crystal	symmetry	theory	remark	net magnetic moment μ [μ_B/atom]
Rb2MgV2O7	P-42_1m	r2SCAN+U	-	0.00
Ag3In(PO4)2	C2/m	r²SCAN	-	0.00
TaGeAs	P4/nmm	r2SCAN+rVV10	-	0.00
Cu2BeGeTe4	I-42m	r²SCAN	-	0.00
Ca3EuO4	R-3m	r2SCAN+rVV10	the magnetic order is undecided	0.88
yttrium oxytelluride (Y2O2Te)	I4/mmm	r2SCAN+rVV10	-	0.00
Ba2La2Se5	Cmcm	r2SCAN+rVV10	-	0.00
BaMg4Ge2	Cmmm	GGA-PBEsol	-	0.00
Ag40TiSi7O32	Cm	r2SCANh	-	0.00
Ag4SnP10	R3m	r²SCAN	-	0.00
BaCu	P63/mmc	r2SCAN+rVV10	-	0.00
CrFeCo4Al2	R-3m	r²SCAN	-	1.01
LiRu3Al4	Pmmm	DFT-LDA	-	0.00
ScNiSn	Pnma	r²SCAN	-	0.00
Pt2Cu	P-3m1	r²SCAN	-	0.00
Ho3ZnN	Pnma	r²SCAN	4f moments left out	0.00
Sc2Cd3Si	Pmc21	r²SCAN	-	0.00
Mn9Ga7	P4mm	r²SCAN	-	0.27
Th5Ru19P12	P-62m	r²SCAN	-	0.00
GeS2F12	Pnnm	r2SCAN+rVV10	-	0.00
Y15MoPt16P16	Fmm2	r²SCAN	-	0.00
LiZr2(AsO4)3	R-3c	r2SCAN+rVV10	-	0.00
BaMg6Ge2	P4/mmm	r²SCAN	-	0.00
Ca5Ni2Sb	I4/mcm	GGA-PBEsol	-	0.00